First-principles data

Task: estimate the r2SCAN on r2SCAN+rVV10 geometries result for a surface Pt atom (bonded to 9 Pt, and to O of the adsorbate; 0.1 Å above the adsorbate-free surface's top heavy atom) beside the adsorbed product of the step MoO2Cl2 → MoO2Cl* + Cl* on pristine platinum (111) substrate (coverage 0.94 per nm²) (remark: the program warned about the relaxation's electronic state; the product may have lower forms).
Answer: Bader effective charge of platinum in the ground state 0.11 e and atoms-in-molecules (AIM) charge on Pt with the core vacancy present and its charge counted 0.13 e

Q: What does harmonic transition-state theory on optB88-vdW//rev-vdW-DF2 give for the reaction RuCp2* + O* → Ru(Cp)* + cyclo[CH(O)CHCHCHCH]* on Ru(0001) precovered with 5.0 O per nm² (1.59 nm² cell) (remark: the same calculation in rev-vdW-DF2 missed its lab check on clean surfaces' barriers; a lower path, on which other bonds change too, may exist; the barrier may be too low, as DFT didn't follow the whole path; only an estimate, as no saddle converged; may be too fast, as any rise to the separated fragments isn't counted)?
A: The log10 of the forward rate constant in site⁻¹ s⁻¹ at 200 °C and unit coverages is -6.5, the log10 of the forward rate constant in site⁻¹ s⁻¹ at 300 °C and unit coverages is -3.1 and the log10 of the forward rate constant in site⁻¹ s⁻¹ at 400 °C and unit coverages is -0.7.

Q: What does transition-state theory on r2SCAN+rVV10 give for one Kr atom in amorphous Al2O3 (at one cell's bottleneck, in a ring of 6 Al and 6 O atoms, centred 1.17 Å from the nearest atom of the undisturbed glass, closest contact Kr to Al 2.39 Å) (remark: not checked against measurements; a learned potential made the glass; bonds of the glass change; a lower path may be missing; uncertain by an order of magnitude or more; a real film may be far more permeable)?
A: The log₁₀ gas permeability in mol·m/(m²·s·Pa), that cell, dilute limit, 25 °C is -138.4, the log₁₀ gas permeability in mol·m/(m²·s·Pa), that cell, dilute limit, 200 °C is -92.6 and the log₁₀ gas permeability in mol·m/(m²·s·Pa), that cell, dilute limit, 400 °C is -69.4.

Q: What does r²SCAN give for an O atom (bonded to 3 In and 1 Zn; 2.69 Å from the defect) at an O vacancy (charge +2; the missing O was bonded to 3 In and 2 Zn; nearest metals Zn at 2.2 Å, In at 2.4 Å, In at 2.4 Å, Zn at 2.4 Å and In at 2.6 Å) in In-Zn-O in the amorphous phase (In:Zn at. ratio 1:2) (remark: not checked against measurements; a learned potential made the glass; without the cell's charged background, about 0.2 eV higher per unit of positive charge; with the core hole its sign may differ)?
A: The initial-state O 1s core-level binding energy shift relative to the O average in the defect-free film is 0.17 eV and the initial-state contribution to the O 1s binding energy shift, referenced to the same atom with no defect present is 0.46 eV.

Task: estimate the transition-state theory on r2SCAN+rVV10 result for H2 adsorbed on Cu2O(100) model of the Cu native oxide, with 5.6 bridging OH sites per nm² (1.43 nm² cell) (remark: not checked against measurements).
Answer: log10 of the desorption prefactor of the molecularly adsorbed species in s⁻¹ at 250 °C 12.2, log10 of the rate coefficient for molecular desorption in s⁻¹ at 150 °C 12.2, log10 of the rate coefficient for molecular desorption in s⁻¹ at 250 °C 12.3, log10 of the rate coefficient for molecular desorption in s⁻¹ at 350 °C 12.2 and log10 of the rate coefficient for molecular desorption in s⁻¹ at 450 °C 12.2

Task: estimate the rev-vdW-DF2 result for the band of the skeletal bend at Hf bonded to seven O (mixed with the Hf-O stretch of O bonded to C and Hf; antisymmetric Hf-O stretch of O bonded to C and two Hf; one mode per cell) at the reacting site after the step O-H* + Hf(OMe)4 → O-Hf(OMe)3* + MeOH on hydroxylated (-111)-oriented monoclinic HfO2 surface with 2.3 × 10¹⁴ terminal and 2.3 × 10¹⁴ bridging OH per cm² (1.3 nm² cell) (remark: not checked against measurements; the product may have lower forms; less sure, as it couples to atoms that were held).
Answer: IR intensity per cell from the dynamic dipole normal to the surface 27 km/mol

Task: estimate the PBEsol ΔSCF on r2SCAN+rVV10 geometries result for a Mo atom (bonded to 2 O and 2 Cl, and to 3 Co and 2 Si of the surface) of intact adsorbed MoO2Cl2 on clean Si-Co-Si trilayer-terminated CoSi2(111) (coverage 0.91 per nm²) (remark: its lab check passed, but had no case like this; partly dissociated, with a bond stretched by over 18%; its calibration, in a metal, may not carry over; less sure for a transition metal in a compound).
Answer: Mo 3d5/2 BE (vs. EF, one-point calibration to experiment) 228.47 eV

Task: estimate the HSE06 on r2SCAN geometries result for an O atom (neighbours Zn at 1.94 Å (which has 5 O), In at 2.00 Å (5 O), In at 2.08 Å (5 O); 3.76 Å from the defect) at interstitial H (charge -1; as H on metal; nearest metals In at 1.7 Å, Zn at 2.4 Å, Zn at 2.4 Å, Zn at 2.5 Å and In at 2.8 Å) in amorphous multicomponent oxide with In, Ga and Zn cations in a mole ratio of 3:1:2 (remark: such values missed their lab check; a learned potential made the glass; usually not the lowest form at this charge; the sign means little, as η is near 1).
Answer: ¹⁷O NMR quadrupolar coupling parameter C_Q 4.22 MHz and EFG asymmetry parameter η 0.87

Task: estimate the ωB97M-V//ωB97X-D3(BJ) result for the gas-phase dissociation YH3⁻ → YH2 + H⁻ (remark: not checked against measurements).
Answer: reaction energy for dissociation at 0 K 3.07 eV

Q: What does r²SCAN give for a Li antisite on the Al site in cubic AlLi (space group Fd-3m)?
A: The relaxation volume V_rel calculated with a supercell of 256 lattice sites is -2.0 Å³, the separation between the defect atom and its nearest Li neighbour is 2.63 angstrom and the Bader charge on the Li point-defect atom is 0.81 e.

Q: What does optB86b-vdW on r2SCAN geometries give for interstitial Cu (Cu(i)) diffusion in cubic W (space group Pm-3n) (remark: the same calculation in r2SCAN missed its lab check)?
A: The height of the highest saddle point above the substitutional configuration of the diffusing atom is 5.17 eV.

Q: What does r2SCAN on r2SCAN+rVV10 geometries give for reacted HI (split into I (on Ir) and H (on Ir)) on pristine iridium (111) substrate (coverage 0.98 per nm²) (remark: other products may be lower)?
A: The electron work function (EWF) with adsorbate is 5.02 eV.

Task: estimate the CCSD(T)//ωB97X-D3(BJ) result for the gas-phase ion-pair formation e⁻ + Nb(NtBu)H2 → NbH2⁻ + NtBu⁺ (rearranged) + e⁻ (remark: not checked against measurements; some of this molecule's thresholds have a large triples correction).
Answer: thermochemical threshold at 0 K 11.15 eV

Q: What does GGA-PBEsol give for tetragonal P42/nmc Hf0.5Zr0.5O2 with Sc and Ta substituting 6.25% and 6.25% of the cations, respectively (stress-free, one quasi-random Hf14Zr14Sc2Ta2O64 cell) (remark: not checked against measurements)?
A: The calculated Eg (counting any defect levels) is 3.9 eV.

Q: What does scalar-relativistic CCSD(T) give for an isolated pair of neutral N and Ga atoms (lowest electronic state found, relative to the separate atoms) (remark: not checked against measurements)?
A: The interaction energy at a separation of 1.5 Å is 0.009 eV and the interaction energy at a separation of 1.6 Å is -1.117 eV.

Task: estimate the RPBE on r2SCAN geometries result for Cu migration by the interstitial mechanism in W2C (space group P-31m) (remark: not checked against measurements).
Answer: migration barrier within the (001) plane 1.78 eV, upper bound on the 3D migration barrier 2.92 eV and solution energy at the highest saddle point, relative to bulk Cu 5.24 eV